Compound, Symmetry, Theory, Result
Tl₂RuW₃O₁₂, #12, r2SCAN shifted to the HSE06 gap, theoretical absorption onset relative to the band gap 0.29 eV; threshold energy for direct absorption of 10 per micrometer 3.14 eV; absorption coefficient at 589 nm from direct transitions 0.76 per μm; theoretical maximum power conversion efficiency of a 0.5 μm thick solar cell from direct absorption 19.2 %
RbLiUBr₆, #163, r2SCAN+U, absolute local spin moment on U including SOC 1.85 μ_B; total spin magnetic moment with spin-orbit coupling 1.90 μB per formula unit